Simulation summary

ordered Hf0.5Zr0.5O2 [P-4m2], uniaxial strain ε = +3% along [001] / PBEsol / average electronic part of the relative permittivity: 5.200 / static refractive index n(0) averaged over directions: 2.280 / double refraction (ne − no): -0.135
AlN [P6_3/mmc], relaxed from the NiAs structure type / PBE / average electronic part of the relative permittivity: 5.327 / static refractive index n(0) averaged over directions: 2.308 / double refraction (ne − no): 0.041 [measured: AlN (P63mc): electronic permittivity = 4.6, refractive index = 2.1 (infrared)]